Crystal; System; Functional; Remark; Result
5-layer stack of MoS2 in AbA BaB CbC BcB CbC stacking; anion positions in capital letters, lowest atomic plane first; LDA; not checked against measurements; "valence band maximum with respect to the top-surface vacuum level -5.398 eV; conduction band minimum relative to the top vacuum level -4.612 eV"
5-layer stack of BN in Ab Bc Ab Bc Cb stacking; anion positions in capital letters, lowest atomic plane first; rev-vdW-DF2; not checked against measurements; "valence band maximum with respect to the top-surface vacuum level -5.899 eV; conduction band minimum relative to the top vacuum level -1.725 eV"
a 5-layer stack of WSe2 in AbA CaC BcB CaC AcA stacking; sites lettered from the bottom, anions in capitals; r²SCAN+rVV10; not checked against measurements; "vacuum-aligned VBM at Γ (upper-side vacuum) -5.079 eV; VBM weight on layer 1 from the bottom 9 %; VBM weight on layer 2 from the bottom 30 %; VBM weight on layer 3 from the bottom 32 %; VBM weight on layer 4 from the bottom 23 %; VBM weight on layer 5 from the bottom 6 %"
5L-WS2 in the AbA/BaB/AcA/CbC/BcB stacking configuration; anion positions in capital letters, lowest atomic plane first; rev-vdW-DF2 with spin-orbit coupling; not checked against measurements; "vacuum-aligned VBM at Γ (upper-side vacuum) -5.401 eV; VBM weight on layer 1 from the bottom 1 %; VBM weight on layer 2 from the bottom 11 %; VBM weight on layer 3 from the bottom 34 %; VBM weight on layer 4 from the bottom 42 %; VBM weight on layer 5 from the bottom 12 %"